Relaxed structures from a DFT study of these cases:
- an As vacancy with added F near the interface of Al2O3 on In-terminated InAs(001)
- an As vacancy near the interface of Al2O3 on In-terminated InAs(001)

They can include metastable forms and reference structures, such as a clean host or a free molecule. Learned potentials proposed many of the starting structures, and made any amorphous part.

A periodic cell (Al62As39FH2In48O104), relaxed in r2SCAN:
256
Lattice="12.2171 0 0 0 12.2171 0 -0.1269 -0.2775 28.9809" pbc="T T T"
O 8.17 8.054 0.025
In 2.684 0.223 0.324
In 6.152 3.026 0.532
In 6.301 8.753 0.525
In 11.966 9.081 0.464
In 8.956 6.145 0.567
In 9.209 11.903 0.667
As 1.373 4.248 1.392
As 4.411 7.353 1.637
As 4.412 1.541 1.839
As 1.455 10.625 1.773
As 10.746 1.409 1.889
As 10.652 7.459 2.044
As 7.393 10.635 1.999
As 7.518 4.597 2.098
In 0.079 5.848 3.225
In 3.001 9.017 3.209
In 2.854 3.071 3.287
In 5.892 -0.009 3.434
In 9.152 2.988 3.36
In 9.06 9.073 3.384
In 0.014 12.119 3.434
In 5.888 6.074 3.464
As 1.487 7.498 4.792
As 1.483 1.487 4.918
As 7.554 1.471 4.867
As 4.384 4.501 4.921
As 10.695 4.492 4.882
As 7.502 7.588 4.912
As 4.43 10.556 4.871
As 10.616 10.601 4.885
In 12.143 9.019 6.349
In 6.006 2.996 6.385
In 12.147 2.967 6.449
In 9.086 6.036 6.354
In 6.016 9.112 6.441
In 2.96 12.124 6.421
In 9.05 12.113 6.392
In 2.955 6.076 6.464
As 4.504 1.45 7.927
As 10.581 1.424 7.906
As 7.521 4.551 7.906
As 10.566 7.572 7.928
As 1.43 10.564 7.909
As 1.422 4.536 7.969
As 4.533 7.563 7.98
As 7.529 10.631 7.978
In 2.996 3.016 9.441
In 9.038 2.976 9.368
In 12.087 12.086 9.41
In 5.99 -0.064 9.504
In 12.09 6.063 9.469
In 3.026 9.124 9.468
In 9.031 9.072 9.513
In 6.04 6.043 9.551
As 1.454 1.411 10.875
As 10.526 4.481 10.924
As 1.472 7.58 10.912
As 7.526 1.522 10.966
As 10.586 10.62 11.009
As 4.498 4.478 11.063
As 7.508 7.595 11.13
As 4.469 10.674 11.068
In 12.094 2.91 12.302
In 9.046 -0.001 12.455
In 2.886 6.028 12.506
In 9.114 6.013 12.547
In 0.078 9.189 12.46
In 2.873 -0.025 12.574
In 5.992 2.894 12.607
In 5.984 9.196 12.692
F 10.557 1.528 12.989
As 10.938 7.407 13.776
As 1.436 4.29 13.991
As 7.478 4.511 14.1
As 4.201 7.708 14.065
As 1.084 11.012 14.074
As 4.475 1.397 14.214
As 7.564 10.816 14.165
H 7.789 7.639 14.857
In 9.148 8.841 15.016
In 0.039 5.881 15.484
In 5.843 6.169 15.484
In 2.724 9.633 15.461
In 3.33 3.335 15.57
In 10.994 11.918 15.833
In 5.788 12 15.903
In 8.464 3.085 16.064
O 10.845 9.652 16.085
O 4.607 10.053 16.305
O 4.085 5.147 16.408
O 7.109 1.529 16.478
O 10.777 5.161 16.612
O 1.479 6.64 16.93
O 6.28 7.648 16.899
O 9.251 7.577 17.312
O 1.566 9.471 17.342
O 8.107 4.742 17.421
O 8.515 9.825 17.42
O 2.399 -0.063 17.502
O 2.771 2.697 17.458
Al 9.507 5.853 17.508
Al 4.951 8.732 17.463
O -0.063 1.341 17.612
Al 3.07 6.007 17.591
Al 10.337 9.144 17.673
O 9.61 2.67 17.819
Al 7.635 8.32 17.83
Al 1.633 1.388 17.956
Al 0.997 7.964 18.016
O 5.59 0.107 18.13
O 3.857 7.507 18.149
Al 6.987 1.231 18.214
Al 2.115 10.762 18.426
O 6.152 9.523 18.55
Al 11.034 2.104 18.683
O 11.574 8.239 18.665
O 10.502 10.722 18.671
Al 8.724 10.985 18.721
O 8.266 0.358 18.896
Al 8.563 3.7 18.873
O 7.012 2.796 19.037
O 2.571 4.967 18.994
O 3.651 10.085 18.97
Al 3.034 3.257 19.135
Al 5.17 10.937 19.095
O 9.557 5.563 19.297
O 7.557 7.519 19.441
O 5.508 5.078 19.469
O 1.729 7.589 19.556
O 1.828 2.044 19.68
O 11.831 3.382 19.688
O 0.966 11.34 19.802
O 8.165 10.026 20.045
Al 11.357 11.429 20.012
O 10.854 0.931 20.146
O 4.373 2.643 20.142
Al 6.198 6.493 20.055
Al 3.442 8.018 20.058
Al 5.903 3.564 20.171
O 12.107 5.967 20.221
O 9.438 3.327 20.368
Al 10.797 4.709 20.384
Al 1.69 5.79 20.384
Al 11.576 7.665 20.428
O 5.23 7.91 20.417
Al 6.658 9.069 20.391
Al 8.902 6.591 20.717
O 5.659 10.636 20.829
O 9.865 8.067 20.888
Al 0.711 2.724 20.994
O 3.09 6.553 21.245
O 3.005 9.302 21.296
Al 1.716 12.007 21.341
O 3.481 -0.09 21.429
Al 10.061 2.049 21.372
O 7.343 6.081 21.354
O 10.694 10.527 21.424
O 1.544 4.257 21.521
Al 9.044 9.645 21.508
Al 4.298 1.543 21.602
O 6.025 1.011 21.668
O 6.74 3.558 21.715
O 10.026 5.556 21.778
O 0.183 8.131 21.903
O 1.116 1.255 22.044
Al 4.153 10.438 22.038
O 7.428 8.755 22.074
O 11.431 2.729 22.267
Al 1.585 9.145 22.314
Al 6.681 11.666 22.272
O 0.924 10.814 22.377
O 8.382 11.124 22.406
O 8.832 1.629 22.514
Al 7.088 2.115 22.682
Al 7.024 5.144 22.796
Al 3.96 6.46 22.758
O 3.898 2.573 22.921
O 5.191 5.172 22.913
Al 11.5 10.77 23.008
O 4.809 7.921 23.181
O 5.47 10.864 23.226
Al 1.347 4.627 23.275
O 10.933 0.21 23.446
Al 0.086 1.584 23.492
O -0.041 5.647 23.467
Al 6.511 8.133 23.48
Al 9.023 0.134 23.567
O 8.483 4.443 23.552
Al 10.246 5.284 23.555
O 3.112 10.456 23.629
Al -0.07 7.503 23.751
O 1.733 8.266 23.791
O 7.183 0.548 23.852
Al 4.77 3.722 23.851
O 2.747 5.616 23.894
O 7.141 6.584 24.085
O 11.477 9.412 24.119
O 6.37 2.883 24.215
O 1.015 3.133 24.178
O 10.329 6.936 24.275
Al 4.371 11.325 24.486
Al 2.688 9.222 24.97
O 8.979 11.32 25.047
O 4.574 0.716 25.069
O 0.763 0.87 25.145
Al 8.341 3.673 25.137
O 6.582 9.072 25.053
O 10.106 4.174 25.244
Al 6.503 1.301 25.378
O 4.482 4.575 25.463
Al 3.339 5.984 25.574
O 0.283 7.552 25.635
Al 7.499 10.474 25.607
O 3.561 7.778 25.71
Al 1.328 2.476 25.79
O 4.241 10.182 25.828
O 8.197 2.041 25.903
Al 7.295 6.439 25.87
Al 11.991 9.33 25.85
Al 10.446 6.995 26.025
O 1.453 10.154 25.954
O 7.254 4.651 26.195
Al 5.169 8.458 26.236
O 6.47 11.758 26.284
O 11.428 10.977 26.394
Al 0.745 11.795 26.37
Al 4.111 1.433 26.62
O 2.792 2.453 26.635
O 8.752 7.137 26.555
O 5.649 2.299 26.741
Al 5.62 4.106 26.731
O 5.834 6.907 26.678
Al 9.746 11.141 26.663
Al 10.934 4.064 26.779
O 0.196 3.136 26.934
O 10.714 8.538 26.918
O 2.261 5.681 26.953
O 11.382 5.755 27.021
O 8.398 9.995 27.027
Al 0.744 6.635 27.103
Al 5.115 11.011 27.166
Al 8.758 1.822 27.603
O 4.04 0.028 27.745
O 9.555 0.256 27.736
Al 9.103 8.6 27.815
O 5.474 9.429 27.79
O 0.995 0.404 27.944
O 10.086 2.953 27.876
H 9.107 5.051 28.088
O 4.974 4.311 28.362
O 0.961 7.624 28.475
In 11.951 2.082 28.754
O 7.583 1.626 28.85
In 3.13 5.246 28.924
O 10.044 9.83 28.962

A periodic cell (Al62As39FH2In48O104, charge +1, net moment 1 μB), relaxed in r2SCAN:
256
Lattice="12.2171 0 0 0 12.2171 0 -0.1269 -0.2775 28.9809" pbc="T T T"
O 8.17 8.03 0.037
In 2.674 0.214 0.325
In 11.901 9.202 0.408
In 6.179 2.967 0.538
In 6.286 8.745 0.485
In 8.976 6.134 0.595
In 9.074 12.015 0.647
As 1.357 4.237 1.395
As 4.407 7.345 1.621
As 4.41 1.527 1.84
As 1.437 10.636 1.778
As 10.723 1.408 1.895
As 10.662 7.531 2.011
As 7.38 10.614 1.989
As 7.522 4.577 2.091
In 0.096 5.902 3.186
In 2.999 9.018 3.188
In 2.859 3.081 3.281
In 5.901 -0.014 3.433
In 9.174 3.01 3.376
In 5.891 6.074 3.443
In 9.063 9.096 3.392
In 0.007 12.131 3.435
As 1.498 7.516 4.793
As 1.486 1.5 4.91
As 7.562 1.483 4.862
As 4.393 4.509 4.918
As 10.717 4.542 4.861
As 7.504 7.595 4.896
As 4.427 10.56 4.86
As 10.617 10.621 4.901
In 9.101 6.066 6.339
In 12.155 9.037 6.346
In 6.018 3.009 6.38
In 12.158 3.001 6.422
In 6.024 9.127 6.421
In 2.972 12.141 6.404
In 9.063 12.15 6.396
In 2.972 6.093 6.456
As 4.512 1.462 7.924
As 10.598 1.472 7.907
As 7.533 4.585 7.89
As 10.585 7.586 7.93
As 1.453 10.582 7.903
As 1.438 4.55 7.958
As 4.55 7.586 7.977
As 7.536 10.654 7.961
In 3.005 3.032 9.431
In 9.062 3.041 9.358
In 12.121 12.122 9.381
In 6.008 -0.045 9.493
In 6.06 6.069 9.541
In 12.113 6.069 9.46
In 9.048 9.108 9.481
In 3.051 9.152 9.461
As 1.465 1.437 10.89
As 7.536 1.578 10.935
As 1.513 7.58 10.899
As 4.512 4.499 11.046
As 10.54 4.528 10.957
As 10.617 10.653 10.974
As 7.539 7.636 11.112
As 4.501 10.69 11.082
In 12.092 2.925 12.315
In 9.091 0.068 12.372
In 0.08 9.176 12.395
In 2.917 6.035 12.508
In 2.95 0.045 12.564
In 6.013 2.942 12.591
In 9.176 6.133 12.56
In 6.022 9.197 12.69
F 10.581 1.533 13.072
As 10.956 7.529 13.856
As 1.433 4.316 14.001
As 7.505 4.601 14.036
As 1.208 10.932 14.008
As 4.288 7.652 14.093
As 7.618 10.902 14.086
As 4.517 1.45 14.228
H 7.943 7.8 15.032
In 9.216 9.066 15.08
In 0.037 5.908 15.49
In 2.802 9.527 15.452
In 3.292 3.33 15.589
In 5.874 6.069 15.573
In 5.95 -0.135 15.836
In 8.496 3.281 16.019
O 10.993 9.723 16.206
In 11.834 11.775 16.16
O 4.633 10.032 16.321
O 7.228 1.638 16.382
O 4.095 5.105 16.475
O 10.697 5.18 16.53
O 1.497 6.619 16.943
O 6.362 7.605 16.909
O 1.671 -0.101 17.216
O 2.679 2.593 17.446
O 8.019 4.892 17.409
Al 5.029 8.677 17.396
O 1.664 9.433 17.389
O 8.525 9.845 17.38
Al 9.504 5.887 17.519
O 9.361 7.623 17.457
Al 3.082 5.997 17.644
O 11.883 1.435 17.659
O 9.514 2.827 17.792
Al 7.7 8.316 17.84
Al 10.418 9.142 17.757
O 5.816 0.132 18.023
Al 1.375 1.461 17.953
Al 7.161 1.313 18.115
Al 1.067 7.938 18.056
O 3.888 7.534 18.155
Al 1.993 10.866 18.381
O 6.092 9.52 18.553
O 11.673 8.268 18.733
O 10.519 10.71 18.718
Al 8.751 11.01 18.686
O 8.47 0.439 18.761
Al 10.774 2.14 18.816
Al 8.495 3.823 18.884
O 6.999 2.826 19.015
O 2.572 4.89 18.999
O 3.57 10.753 18.974
Al 5.23 11.042 19.026
Al 2.997 3.168 19.126
O 9.514 5.5 19.309
O 5.501 5.07 19.491
O 1.803 7.432 19.549
O 7.556 7.527 19.452
O 1.756 1.982 19.666
O 11.811 3.371 19.698
O 0.905 11.401 19.795
O 8.156 10.058 20.012
O 4.345 2.596 20.138
Al 6.214 6.482 20.064
Al 11.323 11.436 20.081
O 10.807 0.919 20.247
Al 5.872 3.537 20.176
O 12.084 5.951 20.236
Al 3.457 7.841 20.162
O 9.45 3.221 20.307
Al 10.793 4.683 20.4
Al 1.673 5.71 20.399
O 5.232 7.882 20.439
Al 6.631 9.088 20.368
Al 11.588 7.66 20.468
Al 8.899 6.583 20.743
O 5.667 10.665 20.781
O 9.867 8.053 20.888
Al 0.654 2.696 21.01
O 3.011 9.274 21.192
Al 1.696 -0.185 21.326
O 3.096 6.441 21.299
O 7.345 6.053 21.358
O 3.449 -0.07 21.505
Al 10.02 2.03 21.466
O 1.517 4.209 21.529
Al 9.018 9.647 21.501
O 10.67 10.497 21.451
Al 4.285 1.533 21.64
O 6.012 0.997 21.701
O 6.738 3.528 21.707
O 9.997 5.506 21.777
O 0.243 8.143 21.889
Al 4.146 10.455 21.927
O 7.409 8.751 22.044
O 1.076 1.257 22.057
O 11.394 2.743 22.309
O 0.912 10.82 22.345
Al 6.674 11.653 22.315
Al 1.653 9.178 22.353
O 8.376 11.108 22.428
O 8.804 1.611 22.609
Al 7.066 2.097 22.708
Al 7.017 5.119 22.805
Al 3.957 6.396 22.82
O 3.854 2.58 22.927
O 5.197 5.125 22.949
Al 11.501 10.756 23.014
O 4.802 7.863 23.191
O 5.417 10.827 23.177
Al 1.335 4.592 23.289
O -0.043 5.632 23.445
O 10.925 0.192 23.459
Al 0.067 1.57 23.524
Al 6.502 8.122 23.469
O 3.071 10.348 23.547
O 8.467 4.401 23.558
Al 10.249 5.251 23.557
Al 9.016 0.075 23.657
Al -0.055 7.493 23.728
O 1.748 8.198 23.785
O 7.158 0.466 23.889
Al 4.745 3.689 23.886
O 2.739 5.555 23.933
O 7.145 6.569 24.07
O 11.507 9.381 24.09
O 6.325 2.82 24.222
O 0.986 3.118 24.203
O 10.317 6.914 24.237
Al 4.295 11.279 24.419
O 4.508 0.658 25.048
O 6.565 9.071 25.028
Al 2.688 9.16 24.971
Al 8.354 3.64 25.146
O 9.014 11.241 25.129
O 0.766 0.854 25.154
O 10.11 4.162 25.242
Al 6.477 1.248 25.388
O 4.473 4.545 25.498
Al 3.318 5.94 25.615
O 0.247 7.535 25.627
Al 7.489 10.474 25.617
O 3.558 7.727 25.719
Al 1.311 2.46 25.813
Al 11.988 9.324 25.823
O 4.209 10.144 25.769
O 8.179 2.006 25.884
Al 7.28 6.389 25.851
O 1.461 10.132 25.917
Al 10.444 6.985 25.982
O 7.241 4.604 26.189
Al 5.169 8.428 26.212
O 6.433 11.745 26.292
O 11.444 10.952 26.394
Al 0.746 11.77 26.368
O 8.743 7.057 26.543
Al 4.073 1.39 26.6
O 2.787 2.454 26.637
O 5.625 2.239 26.742
Al 5.618 4.046 26.744
O 5.85 6.894 26.679
Al 10.923 4.063 26.791
O 10.607 8.58 26.799
Al 9.779 10.926 26.87
O 0.184 3.13 26.957
O 2.237 5.681 27
O 11.366 5.76 27.023
Al 0.723 6.649 27.114
O 8.247 9.923 27.075
Al 5.063 10.978 27.122
Al 8.762 1.764 27.561
O 3.989 -0.014 27.722
O 9.559 0.218 27.713
Al 9.012 8.512 27.737
O 10.056 2.927 27.85
O 5.4 9.402 27.769
O 0.988 0.393 27.941
H 9.155 5.036 28.123
O 4.995 4.262 28.379
O 0.877 7.751 28.401
In 11.908 2.033 28.738
O 10.031 9.975 28.745
O 7.607 1.532 28.848
In 3.148 5.181 28.942

A periodic cell (Al62As39FH2In48O104, charge +1, net moment 1 μB), relaxed in r2SCAN:
256
Lattice="12.2171 0 0 0 12.2171 0 -0.1269 -0.2775 28.9809" pbc="T T T"
O 8.178 8.022 0.02
In 2.671 0.217 0.326
In 11.906 9.201 0.425
In 6.304 8.755 0.487
In 6.186 2.989 0.564
In 8.991 6.141 0.618
In 9.111 11.997 0.657
As 1.37 4.244 1.415
As 4.434 7.352 1.646
As 4.418 1.528 1.849
As 1.449 10.637 1.795
As 10.743 1.416 1.906
As 10.671 7.542 2.041
As 7.403 10.615 2.003
As 7.538 4.589 2.119
In 0.116 5.916 3.216
In 3.026 9.033 3.219
In 2.881 3.088 3.305
In 5.924 -0.003 3.448
In 9.193 3.021 3.405
In 9.08 9.107 3.437
In 5.918 6.088 3.485
In 0.038 12.148 3.463
As 1.52 7.533 4.824
As 7.587 1.488 4.889
As 10.739 4.554 4.895
As 4.46 10.576 4.895
As 10.637 10.645 4.932
As 1.523 1.509 4.956
As 4.421 4.51 4.952
As 7.534 7.601 4.952
In 9.099 -0.038 6.448
In 6.048 3.008 6.425
In 9.139 6.076 6.408
In 12.178 9.061 6.381
In 3.028 -0.055 6.468
In 12.181 3.013 6.463
In 3.002 6.107 6.484
In 6.054 9.146 6.47
As 7.574 4.565 7.945
As 1.472 10.61 7.94
As 4.587 1.46 8.019
As 10.628 1.497 7.969
As 1.472 4.567 7.99
As 4.578 7.597 8.016
As 10.623 7.619 7.992
As 7.567 10.683 8.014
In -0.035 -0.044 9.449
In 3.032 3.049 9.473
In 9.105 3.057 9.466
In 12.169 6.091 9.512
In 3.076 9.181 9.486
In 9.081 9.158 9.545
In 6.109 -0.029 9.632
In 6.098 6.067 9.568
As 1.477 1.511 10.968
As 10.619 4.55 11.017
As 1.578 7.601 10.956
As 7.708 1.531 11.13
As 4.549 4.505 11.084
As 7.556 7.657 11.133
As 4.499 10.703 11.142
As 10.664 10.711 11.05
In 0.12 9.206 12.414
In 11.976 2.815 12.524
In 2.965 0.105 12.607
In 6.035 2.916 12.613
In 2.981 6.056 12.578
In 9.239 6.182 12.552
In 9.257 0.013 12.717
In 5.94 9.105 12.715
As 10.984 7.598 13.899
As 1.455 4.345 13.993
As 7.516 4.644 13.973
As 7.528 10.792 14.067
As 1.24 10.95 14.065
As 4.376 7.549 14.249
As 4.544 1.456 14.299
F 10.425 0.376 14.636
H 8.023 7.671 15.116
In 9.167 9.054 15.093
In 2.858 9.49 15.432
In 0.06 5.922 15.487
In 3.258 3.343 15.596
In 6.064 5.905 15.836
In 6.02 12.039 15.836
In 8.56 3.308 15.88
In 11.838 11.782 16.105
O 10.946 9.882 16.232
O 7.305 1.641 16.29
O 4.649 10.054 16.364
O 10.639 5.262 16.465
O 4.152 5.048 16.559
O 1.531 6.637 16.94
O 6.402 7.635 16.945
O 1.537 -0.058 17.191
O 7.911 5.002 17.29
O 2.488 2.615 17.411
Al 5.033 8.658 17.388
O 1.755 9.462 17.431
O 8.489 9.937 17.389
Al 9.443 5.96 17.451
O 9.361 7.707 17.5
O 11.654 1.275 17.593
O 9.454 2.96 17.7
Al 3.097 5.98 17.656
Al 10.438 9.194 17.773
Al 1.17 1.496 17.938
Al 7.691 8.412 17.89
Al 7.336 1.364 18.018
O 6.154 0.032 18.062
Al 1.116 7.964 18.054
O 3.901 7.521 18.18
Al 2.006 10.949 18.363
O 8.811 0.611 18.598
O 6.047 9.504 18.586
O 11.709 8.294 18.696
Al 8.771 11.101 18.681
Al 10.445 1.926 18.782
Al 8.418 3.899 18.808
O 10.511 10.697 18.779
O 6.972 2.826 18.936
O 3.592 11.096 18.927
O 2.562 4.869 18.997
Al 5.272 11.079 19.023
Al 2.912 3.126 19.093
O 9.435 5.48 19.238
O 5.558 5.075 19.447
O 7.55 7.569 19.477
O 1.669 1.946 19.635
O 11.697 3.257 19.622
O 1.798 7.407 19.553
O 0.902 11.396 19.797
O 8.117 10.157 20.002
O 4.299 2.586 20.091
Al 5.843 3.516 20.125
O 12.049 5.919 20.142
Al 6.217 6.493 20.07
Al 11.335 11.402 20.138
O 9.357 3.136 20.212
Al 3.451 7.807 20.175
O 10.779 0.863 20.323
Al 10.761 4.639 20.283
Al 1.645 5.686 20.378
Al 11.585 7.642 20.418
Al 6.601 9.103 20.382
O 5.219 7.869 20.469
Al 8.894 6.578 20.721
O 9.86 8.05 20.834
O 5.635 10.666 20.785
Al 0.559 2.665 20.962
O 2.996 9.293 21.135
Al 1.68 -0.177 21.325
O 3.073 6.413 21.302
O 7.348 6.056 21.354
O 3.424 -0.06 21.544
Al 9.981 2.046 21.459
O 1.457 4.177 21.479
Al 8.998 9.663 21.482
O 10.654 10.462 21.486
Al 4.262 1.538 21.623
O 5.99 0.993 21.682
O 6.705 3.521 21.663
O 9.991 5.453 21.698
O 0.236 8.116 21.847
Al 4.125 10.461 21.923
O 1.025 1.257 22.04
O 7.404 8.764 22.033
O 11.347 2.757 22.304
Al 1.634 9.169 22.314
O 0.889 10.813 22.332
Al 6.652 11.658 22.329
O 8.356 11.12 22.419
O 8.776 1.62 22.608
Al 7.039 2.103 22.686
Al 7.002 5.114 22.789
Al 3.938 6.389 22.824
O 3.834 2.598 22.901
O 5.186 5.124 22.938
Al 11.486 10.749 23.038
O 4.787 7.859 23.183
O 5.399 10.814 23.177
Al 1.321 4.561 23.251
O -0.049 5.616 23.394
O 10.903 0.189 23.468
Al 0.036 1.567 23.514
O 8.457 4.39 23.524
Al 10.254 5.219 23.498
Al 6.489 8.119 23.46
O 3.055 10.328 23.529
Al 8.996 0.079 23.655
Al -0.058 7.473 23.7
O 1.745 8.178 23.742
O 7.132 0.464 23.878
Al 4.726 3.691 23.876
O 2.722 5.523 23.923
O 7.133 6.563 24.051
O 11.507 9.354 24.08
O 6.307 2.821 24.198
O 0.962 3.103 24.187
O 10.311 6.882 24.194
Al 4.272 11.266 24.413
Al 2.672 9.136 24.946
O 4.486 0.646 25.034
O 6.554 9.061 25.02
O 0.754 0.838 25.141
Al 8.349 3.628 25.119
O 8.995 11.238 25.122
O 10.108 4.135 25.206
Al 6.462 1.242 25.377
O 4.464 4.538 25.492
Al 3.297 5.919 25.611
O 0.249 7.511 25.598
Al 7.476 10.463 25.616
O 3.542 7.707 25.7
Al 1.301 2.443 25.796
Al 7.266 6.375 25.832
Al 11.982 9.299 25.815
O 4.192 10.127 25.76
O 8.167 1.995 25.864
Al 10.431 6.959 25.943
O 1.45 10.113 25.896
O 7.235 4.59 26.165
Al 5.153 8.414 26.204
O 6.417 11.734 26.283
O 11.433 10.935 26.374
Al 0.736 11.753 26.357
O 8.734 7.035 26.515
Al 4.062 1.38 26.59
O 2.778 2.446 26.617
O 5.612 2.232 26.718
Al 5.613 4.036 26.735
O 5.839 6.88 26.662
Al 10.917 4.043 26.759
O 10.598 8.551 26.768
O 0.179 3.116 26.943
Al 9.771 10.919 26.866
O 2.228 5.673 27.007
O 11.356 5.741 26.987
Al 0.708 6.637 27.099
O 8.245 9.906 27.065
Al 5.047 10.965 27.114
Al 8.746 1.76 27.549
O 3.977 -0.023 27.714
O 9.54 0.209 27.711
Al 9.013 8.487 27.708
O 10.049 2.916 27.824
O 5.392 9.389 27.762
O 0.981 0.377 27.931
H 9.181 5.038 28.15
O 4.998 4.256 28.374
O 0.851 7.758 28.372
In 11.904 2.031 28.728
O 10.048 9.97 28.72
O 7.595 1.558 28.839
In 3.159 5.189 28.956
